Computed values

compound  space group  system  theory  E_f [eV]
cubic intermetallic HfCo2  Fd-3m, #227  neutral antisite cobalt on the hafnium sublattice (Co_Hf), 24-atom supercell, Hf-rich conditions  PET-OMat-S (machine-learned potential)  1.55